Computed values

Q: What does r²SCAN+rVV10 give for an individual Ag adatom on the (2×1) reconstruction of Si(100) with all dimer atoms singly H-terminated?
A: The distance to the nearest Si atom (at the easiest hop's saddle) is 2.63 Å, the height above the clean surface's outermost atom (at the easiest hop's saddle) is -0.88 Å, the Bader charge (at the easiest hop's saddle) is 0.02 e and the magnitude of its Hirshfeld spin moment (at the easiest hop's saddle) is 0.38 μB.